DFT results

OH⁻ attack on a SiH2(OH)-SnH3 cluster representing SiGeSn with Si–Sn bond rupture in aqueous medium, extra explicit waters: 3, etchant: 1 M, mechanism: associative / ωB97M-V/C-PCM//B3LYP-D4 (remark: this method missed its lab check) / ΔG(separated reactants → reactant complex) at 25 °C: -19.0 kJ mol⁻¹ / G_rel of the Si–O bond-forming, H-transfer transition state TS1 (25 °C, zero at separated reactants): 30.0 kJ mol⁻¹ / free energy of intermediate 1 (adduct) at 25 °C with respect to the separated reactants: -0.1 kJ mol⁻¹ / ΔG(isolated reactants → transition state 2) for cleavage of the Si–Sn bond at 25 °C: 10.7 kJ mol⁻¹ / Gibbs free energy change at 25 °C from the separated reactants to the second intermediate, with the bond broken and a new group bonded to the central atom: -78.1 kJ mol⁻¹ / ΔG(TS3, H transfer) vs. separated reactants at 25 °C: -37.9 kJ mol⁻¹
aqueous oxidation of the Si-Si bond of SiH2(OH)-SiH2BH3⁻ (a cluster model of boron-doped silicon) by HO2⁻, 1 M etchant, +3 explicit H2O, multi-step oxidation / ωB97M-V/C-PCM//B3LYP-D4 (remark: this method missed its lab check; continuum solvation is poor at so high a charge) / ΔG(separated reactants → reactant complex) at 25 °C: 0.6 kJ mol⁻¹ / relative Gibbs energy of TS1 (Si-O formation, 25 °C, separated reactants taken as zero): 28.5 kJ mol⁻¹ / ΔG(separated reactants → intermediate adduct) at 25 °C: 17.7 kJ mol⁻¹ / Gibbs free energy change from the separate reactants to transition state 2 (Si–O bond formation, Si–Si and O–O bond rupture, H transfer) at 25 °C: 49.8 kJ mol⁻¹ / G(product complex) − G(separated reactants) at 25 °C: -533.8 kJ mol⁻¹
acid hydrolysis of the Ga–As bond in the GaAs cluster model GaCl2(H2O)-AsH2 by aqueous H3O⁺, reactants plus 3 explicit H2O, etchant conc. 1 M, hydrolysis route / ωB97M-V/C-PCM//B3LYP-D4 (remark: this method missed its lab check; includes the metal's uptake of water; the metal may hold too few waters) / ΔG(separated reactants → reactant complex) at 25 °C: 41.5 kJ mol⁻¹ / Gibbs free energy of the first transition state (H transfer) relative to the separated reactants at 25 °C: 75.8 kJ mol⁻¹ / Gibbs free energy of the intermediate (bond intact, no new ligand other than water on the metal) relative to the separated reactants at 25 °C: 58.4 kJ mol⁻¹ / G(product complex) − G(separated reactants) at 25 °C: 28.4 kJ mol⁻¹
Si–H bond cleavage in Si(SiH3)2(OH)-H (Si cluster model) by H2O in aqueous solution, associative pathway in pure water, 3 extra explicit H2O / ωB97M-V/SMD//B3LYP-D4 (remark: this method missed its lab check) / ΔG(separated reactants → reactant complex) at 25 °C: 12.1 kJ mol⁻¹ / ΔG(separated reactants → intermediate adduct) at 25 °C: 95.8 kJ mol⁻¹ / ΔG_TS2 (Si-H breaking + H transfer, T = 25 °C, relative to the free reactants): 99.6 kJ mol⁻¹ / G(product complex) − G(separated reactants) at 25 °C: -59.2 kJ mol⁻¹
aqueous reaction Si(OH)2F-NHSiH3 + HF2⁻ (Si–N scission, SiN_x cluster model), extra explicit waters: 3, etchant: 1 M, mechanism: associative / DLPNO-CCSD(T)/CBS//B3LYP-D4 plus ωB97M-V/SMD solvation (remark: this method missed its lab check) / ΔG(separated reactants → reactant complex) at 25 °C: 11.8 kJ mol⁻¹ / G_rel of the Si–F bond-forming, H-transfer transition state TS1 (25 °C, zero at separated reactants): 47.3 kJ mol⁻¹ / free energy of intermediate 1 (adduct) at 25 °C with respect to the separated reactants: 7.2 kJ mol⁻¹ / TS2 free energy vs. free reactants (2 H transfers, 25 °C): 37.7 kJ mol⁻¹ / second-intermediate free energy referenced to the free reactants (adduct, 25 °C): -8.1 kJ mol⁻¹ / G(TS3, Si-N breaking) − ΣG(isolated reactants) at 25 °C: -4.5 kJ mol⁻¹
NH2O⁻ attack on a GeH2(SiH3)-SiH3 cluster representing SiGe with Ge–Si bond rupture in aqueous medium, microsolvated by 3 additional H2O, c(etchant) = 1 mol/L, direct path without an adduct / LC-ωPBE-D3(BJ)/SMD//B3LYP-D4 (remark: this method missed its lab check) / ΔG(separated reactants → reactant complex) at 25 °C: 29.8 kJ mol⁻¹ / Gibbs energy with respect to the infinitely separated reactants of the intermediate with the bond cleaved and a new group attached to the centre at 25 °C: 117.5 kJ mol⁻¹ / ΔG(TS2, Ge–O formation + H transfer) vs. separated reactants at 25 °C: 141.0 kJ mol⁻¹ / G(product complex) − G(separated reactants) at 25 °C: 37.2 kJ mol⁻¹
Si–N bond cleavage in Si(NH2)2F-NH2 (silicon nitride cluster model) via acid hydrolysis with aqueous H3O⁺, extra explicit waters: 3, etchant: 1 M, mechanism: associative / LC-ωPBE-D3(BJ)/SMD//B3LYP-D4 (remark: this method missed its lab check) / ΔG(separated reactants → reactant complex) at 25 °C: -4.7 kJ mol⁻¹ / relative Gibbs energy of TS1 (Si-O formation, 25 °C, separated reactants taken as zero): 8.7 kJ mol⁻¹ / free energy of intermediate 1 (adduct) at 25 °C with respect to the separated reactants: -24.2 kJ mol⁻¹ / second-intermediate free energy referenced to the free reactants (adduct, 25 °C): -24.2 kJ mol⁻¹ / relative free energy ΔG of the adduct INT3 at 25 °C with the separated reactants as reference: -18.0 kJ mol⁻¹ / relative Gibbs energy of intermediate 4 (adduct, 25 °C, separated reactants taken as zero): -82.4 kJ mol⁻¹
HCl attack on a Ga(OH)2(H2O)-NHGa(OH)2(H2O) cluster representing GaN with Ga–N bond rupture in aqueous medium, via initial addition of the incoming ligand to the metal, 1 M etchant as a preformed complex, 3 added explicit waters / LC-ωPBE-D3(BJ)/SMD//B3LYP-D4 (remark: this method missed its lab check; includes the metal's uptake of water; the metal may hold too few waters; forms with a further bridge, which can be much lower, were left out) / ΔG(separated reactants → reactant complex) at 25 °C: -20.5 kJ mol⁻¹ / relative free energy of the pre-cleavage intermediate carrying a new non-aqua ligand on the metal (25 °C, sum of isolated reactants set to zero): -54.9 kJ mol⁻¹ / ΔG(isolated reactants → transition state 2) for cleavage of the Ga–N bond at 25 °C: 7.4 kJ mol⁻¹ / G(product complex) − G(separated reactants) at 25 °C: -62.1 kJ mol⁻¹